Simulation summary

Ir(111)/double-layer graphene coincidence interface containing Ti, 1 solute per 0.83 nm², 13:16 surface-cell coincidence, twist 13.9°, graphene strain -0.5% and -0.5%; r2SCAN+rVV10 (remark: not checked against measurements; an idealized interface, with no sites tried inside the graphene); ΔE_seg for the most stable segregation site, bulk Ir substitutional reference (negative = attractive): -0.55 eV
Co segregated to the coincidence interface between Ir(111) and TiN(001), area per solute 1.02 nm², supercell with 16:11 surface cells, rotation angle 4.3°, in-plane strains in TiN of 3.6% and 0.3%; DFT (PBEsol) (remark: not checked against measurements; an idealized interface, with no sites tried inside the TiN); ΔE_seg for the most stable segregation site, bulk Ir substitutional reference (negative = attractive): -0.18 eV
Mo at the Σ3 symmetric tilt boundary with (111) boundary plane and [11̄0] tilt axis in fcc Ir, solute on the Ir site 2.2 Å away from the interface plane, boundary area of 0.77 nm² per solute atom; DFT (r2SCAN) (remark: this method missed its lab check); segregation energy ΔE_seg from a bulk Ir substitutional site (negative if bound): -0.08 eV
O at the coincidence interface of Ir(111) with β-Si3N4(0001), most stable interstitial site, one solute atom per 1.60 nm², matched at 25:3 surface cells, rotated by 30°, Si3N4 strained by 3.2% and 3.2%; DFT (r2SCAN) (remark: not checked against measurements; an idealized interface, with no sites tried inside the Si3N4); segregation energy ΔE_seg from a bulk Ir substitutional site (negative if bound): -3.64 eV